When LaTiSbO6 (Pna21) is calculated with r²SCAN, the energy offset between the first and second valence bands is 0.00 eV.

We ran r²SCAN on DyPd2Ge (Pnma) and found that its Pd–Ge nearest-neighbor distance is 2.51 Å and its Dy–Ge nearest-neighbor distance is 2.99 Å.